{"formula": "the reaction IrCp(CO)* → Ir(Cp)* + CO* on Ir(100)", "xc": "r²SCAN+rVV10//rev-vdW-DF2", "remark": "the same calculation in rev-vdW-DF2 missed its lab check; an adsorbate's ring lies on the surface, and has nearly left its metal; an earlier saddle may be higher", "E_a from the adsorbed reactant [eV]": 0.35}
{"formula": "the reaction AlH(CH3)2I* → AlH(CH3)I* + CH3* on Al/Cu-terminated θ-CuAl2(101)", "xc": "rev-vdW-DF2", "remark": "this method missed its lab check; a bond is so stretched that an adsorbate may be little more than its pieces; the surface itself rearranges; the barrier may be far too high, as the path may not begin at the reactant's lowest pose", "E_a from the adsorbed reactant [eV]": 0.85}